First-principles data

VASP (PBEsol) gives Cu2O, doped with 10^18 cm⁻³ Na, grown at 1100 °C with anion share 0.4 an acceptor level of 0.145 eV.

Our DFT code (PBEsol) predicts that SiC: 4H-SiC with 2 Al and 3 C added, and 2 Si removed, in charge state −1, structure 08fc70 has an energy from the start of -8.01 eV.

r2SCAN+rVV10 gives a (110) slab of NbRhSn half-Heusler a work function of 4.38 eV.

effective-mass theory with HSE06 parameters and dopant level gives Si with 2×10¹³ cm⁻³ Ga at +0.38% strain a binding energy of 45.2 meV.